triclinic Ca4TiSn3Si4O20 (P-1, #2) by r2SCAN => Si 3p orbital occupancy per atom 0.9, silicon 3p band centre (filled states only, valence band top at zero) -3.89 eV, O 2p orbital occupancy per atom 5.1, oxygen 2p band centre (filled states only, valence band top at zero) -2.19 eV
hexagonal Zr3Pd2CuAl3 (P-62m, #189) by r2SCAN => Zr 4d orbital occupancy per atom 3.0, mean energy of the filled zirconium 4d states measured from the Fermi level -2.47 eV, Pd 4d orbital occupancy per atom 9.1, mean energy of the filled palladium 4d states measured from the Fermi level -4.19 eV, Cu 3d orbital occupancy per atom 9.7, mean energy of the filled copper 3d states measured from the Fermi level -4.17 eV
monoclinic Sc4SnAsSe2 (P2/m, #10) by r2SCAN => L* (CIELAB colour) 68, CIE 1976 a* coordinate 1, color parameter b* 1, C*ab 2
hexagonal Tm5Zr3Ni16As12 (P-62m, #189) by r2SCAN => minimum nickel–arsenic bond distance d_min 2.24 Å, minimum zirconium–arsenic bond distance d_min 2.65 Å, minimum thulium–arsenic bond distance d_min 2.91 Å
monoclinic C15H14ClN (Cc, #9) by r²SCAN+rVV10 => effective mass of electrons in the [101] direction 15 mₑ, me*[010] 30 mₑ
trigonal La2Pd4InAl (P-3m1, #164) by r2SCAN => unscreened free-electron (Drude) plasma energy 4.74 eV, minimum unscreened plasma energy over polarizations 3.30 eV, lowest plasmon frequency 11.75 eV, plasmonic figure of merit −ε′/ε″ at 633 nm 0.43, solar absorptance at zero transmittance 40 %, visible light transmittance of a 10 nm film 48 %
monoclinic C32H22CuF2N6S4 (C2/m, #12) by r²SCAN+rVV10 => formation enthalpy 0.02 eV/atom
orthorhombic Zr2TiPd3 (Imma, #74) by r2SCAN => Zr 4d orbital occupancy per atom 3.0, mean energy of the filled zirconium 4d states measured from the Fermi level -2.09 eV, Ti 3d orbital occupancy per atom 2.7, mean energy of the filled titanium 3d states measured from the Fermi level -2.33 eV, Pd 4d orbital occupancy per atom 9.2, mean energy of the filled palladium 4d states measured from the Fermi level -3.87 eV
monoclinic Hf3Pd2Pt (P21/m, #11) by r2SCAN => mean atoms-in-molecules (AIM) basin volume for Hf 14.0 Å³, mean atoms-in-molecules (AIM) basin volume for Pd 22.1 Å³, mean atoms-in-molecules (AIM) basin volume for Pt 25.1 Å³
monoclinic RbAuGeSe3 (C2/m, #12) by r²SCAN+rVV10 => mean atoms-in-molecules (AIM) basin volume for Rb 30.8 Å³, mean atoms-in-molecules (AIM) basin volume for Au 30.2 Å³, mean atoms-in-molecules (AIM) basin volume for Ge 15.3 Å³, mean atoms-in-molecules (AIM) basin volume for Se 34.9 Å³
rhombohedral Ca3Cu2Al7 (R-3m, #166) by r2SCAN => stiffness matrix element C11 135 GPa, stiffness matrix element C12 36.6 GPa, stiffness matrix element C13 38.0 GPa, stiffness matrix element C33 154 GPa, stiffness matrix element C44 56.0 GPa, stiffness matrix element C14 -3.4 GPa
C16H14Cl2N2 (P-1) by r²SCAN+rVV10 shifted to the HSE06 gap => absorption threshold for vertical transitions at α = 1 μm⁻¹ 4.16 eV, calculated optical absorption onset relative to Eg 0.06 eV, absorption threshold for vertical transitions at α = 10 μm⁻¹ 4.46 eV, 589 nm absorption coefficient due to k-conserving transitions 0.00 per μm, ideal PCE at 0.5 μm absorber thickness (direct transitions only) 0.0 %
trigonal Eu2LuS3 (P-3m1, #164), 151Eu Mössbauer spectroscopy by r2SCAN => Eu isomer shift δ (vs. EuF3) -10.5 mm/s, quadrupole coupling eQV_zz at the Eu site -2.59 mm/s, Eu-site Vzz -2.06 ×10²¹ V/m², europium electric field gradient (EFG) asymmetry parameter 0.00
tetragonal Zn2Ga6Sn (P4/mmm, #123) by r2SCAN => Drude plasma energy ħΩ_p 9.47 eV, Fermi velocity vF (rms) 13.4 ×10⁵ m/s, ρ0λ product 7.65 ×10⁻¹⁶ Ω m², lowest Drude plasma frequency 8.14 eV, largest intraband plasma frequency 10.07 eV, ρλ along the most favorable axis 6.79 ×10⁻¹⁶ Ω m²
monoclinic Ga2VI8 (C2/m, #12) by r²SCAN+U+rVV10 => size of the spin moment per vanadium atom with spin-orbit interaction included 2.67 μB
Ba3Hf2Se7 (I4/mmm) by r²SCAN + SOC => r2SCAN band gap with spin-orbit coupling 0.61 eV